Calculated properties

Within r²SCAN, Sc4ZrC4 in I4/m is found to have a volume of 14.5 Å^3/atom.